DFT results

We ran r2SCAN on rhombohedral Ga4Pt2RhSr (R-3m, no. 166) and found that its main component Vzz of the EFG tensor at Sr is 1.24 ×10²¹ V/m², its Sr quadrupolar asymmetry parameter ηQ is 0.00, its absolute value of the nuclear quadrupole coupling constant of strontium is 9.12 MHz, its highest nuclear quadrupole resonance frequency of strontium is 1.52 MHz, its main component Vzz of the EFG tensor at Rh is -0.86 ×10²¹ V/m² and its Rh quadrupolar asymmetry parameter ηQ is 0.00. We ran r2SCAN+rVV10 on Rb3LiCe2Se6 (C2/m) and found that its main component Vzz of the EFG tensor at Li is 0.028 ×10²¹ V/m², its Li quadrupolar asymmetry parameter ηQ is 0.37, its absolute value of the nuclear quadrupole coupling constant of lithium is 0.027 MHz, its highest nuclear quadrupole resonance frequency of lithium is 0.014 MHz, its main component Vzz of the EFG tensor at Ce is 4.98 ×10²¹ V/m² and its Ce quadrupolar asymmetry parameter ηQ is 0.08. We ran r2SCAN on RuRh5 (Cmmm) and found that its main component Vzz of the EFG tensor at Ru is 0.41 ×10²¹ V/m², its Ru quadrupolar asymmetry parameter ηQ is 0.80, its absolute value of the nuclear quadrupole coupling constant of ruthenium is 4.52 MHz and its highest nuclear quadrupole resonance frequency of ruthenium is 1.24 MHz. We ran r2SCAN on monoclinic Sc5Y2 (C2/m, no. 12) and found that its main component Vzz of the EFG tensor at Y is -0.76 ×10²¹ V/m² and its Y quadrupolar asymmetry parameter ηQ is 0.78. We ran r2SCAN on Ag4Zn3In (Immm) and found that its main component Vzz of the EFG tensor at In is -3.13 ×10²¹ V/m², its In quadrupolar asymmetry parameter ηQ is 0.65, its absolute value of the nuclear quadrupole coupling constant of indium is 58.4 MHz and its highest nuclear quadrupole resonance frequency of indium is 9.39 MHz. We ran r2SCAN on Ti4CSb2N (P-3m1) and found that its main component Vzz of the EFG tensor at N is -0.54 ×10²¹ V/m², its N quadrupolar asymmetry parameter ηQ is 0.00, its absolute value of the nuclear quadrupole coupling constant of nitrogen is 0.266 MHz and its highest nuclear quadrupole resonance frequency of nitrogen is 0.199 MHz. We ran r2SCAN on cubic FeNi3Te4 (P-43m, no. 215) and found that its main component Vzz of the EFG tensor at Te is 2.60 ×10²¹ V/m² and its Te quadrupolar asymmetry parameter ηQ is 0.61. When tetragonal Zn8Ni4Sc (I4/mmm, no. 139) is calculated with r2SCAN, the main component Vzz of the EFG tensor at Sc is 2.22 ×10²¹ V/m², the Sc quadrupolar asymmetry parameter ηQ is 0.00, the absolute value of the nuclear quadrupole coupling constant of scandium is 11.8 MHz, the highest nuclear quadrupole resonance frequency of scandium is 2.53 MHz, the main component Vzz of the EFG tensor at Ni is -2.60 ×10²¹ V/m² and the Ni quadrupolar asymmetry parameter ηQ is 0.16. We ran r2SCAN on tetragonal SnAlMg2 (I4/mmm, no. 139) and found that its main component Vzz of the EFG tensor at Mg is 0.02 ×10²¹ V/m², its main component Vzz of the EFG tensor at Al is -1.84 ×10²¹ V/m², its Al quadrupolar asymmetry parameter ηQ is 0.00, its absolute value of the nuclear quadrupole coupling constant of aluminum is 6.54 MHz, its highest nuclear quadrupole resonance frequency of aluminum is 1.96 MHz and its main component Vzz of the EFG tensor at Sn is -3.20 ×10²¹ V/m². We ran r2SCAN on tetragonal Ga4YLa3 (P4/mmm, no. 123) and found that its main component Vzz of the EFG tensor at Y is 2.82 ×10²¹ V/m² and its Y quadrupolar asymmetry parameter ηQ is 0.00. When trigonal CsTlS2O8 (P-3, no. 147) is calculated with r2SCAN, the main component Vzz of the EFG tensor at S is -2.64 ×10²¹ V/m², the S quadrupolar asymmetry parameter ηQ is 0.00, the absolute value of the nuclear quadrupole coupling constant of sulfur is 4.43 MHz and the highest nuclear quadrupole resonance frequency of sulfur is 2.21 MHz. We ran r2SCAN+rVV10 on C4H7NO5 (P212121) and found that its main component Vzz of the EFG tensor at N is -5.63 ×10²¹ V/m², its N quadrupolar asymmetry parameter ηQ is 0.24, its absolute value of the nuclear quadrupole coupling constant of nitrogen is 2.78 MHz and its highest nuclear quadrupole resonance frequency of nitrogen is 2.25 MHz. We ran r2SCAN on Ta2Fe3Ir (P63/mmc) and found that its main component Vzz of the EFG tensor at Ta is 5.82 ×10²¹ V/m², its Ta quadrupolar asymmetry parameter ηQ is 0.00, its absolute value of the nuclear quadrupole coupling constant of tantalum is 446 MHz, its highest nuclear quadrupole resonance frequency of tantalum is 95.7 MHz, its main component Vzz of the EFG tensor at Fe is 3.65 ×10²¹ V/m² and its Fe quadrupolar asymmetry parameter ηQ is 0.60. We ran r2SCAN on Nb4VSi3 (I4/mcm) and found that its main component Vzz of the EFG tensor at Nb is -1.56 ×10²¹ V/m², its Nb quadrupolar asymmetry parameter ηQ is 0.78, its absolute value of the nuclear quadrupole coupling constant of niobium is 12.1 MHz, its highest nuclear quadrupole resonance frequency of niobium is 1.91 MHz, its main component Vzz of the EFG tensor at V is -4.29 ×10²¹ V/m² and its V quadrupolar asymmetry parameter ηQ is 0.00. When orthorhombic CrCuBaTe3 (Cmcm, no. 63) is calculated with r2SCAN+rVV10, the main component Vzz of the EFG tensor at Ba is -0.68 ×10²¹ V/m², the Ba quadrupolar asymmetry parameter ηQ is 0.18, the absolute value of the nuclear quadrupole coupling constant of barium is 3.90 MHz, the highest nuclear quadrupole resonance frequency of barium is 1.96 MHz, the main component Vzz of the EFG tensor at Cu is -0.50 ×10²¹ V/m² and the Cu quadrupolar asymmetry parameter ηQ is 0.65. When SrF (P4/nmm) is calculated with r2SCAN+rVV10, the main component Vzz of the EFG tensor at Sr is -3.05 ×10²¹ V/m², the Sr quadrupolar asymmetry parameter ηQ is 0.00, the absolute value of the nuclear quadrupole coupling constant of strontium is 22.5 MHz, the highest nuclear quadrupole resonance frequency of strontium is 3.75 MHz, the main component Vzz of the EFG tensor at F is 0.33 ×10²¹ V/m² and the F quadrupolar asymmetry parameter ηQ is 0.00.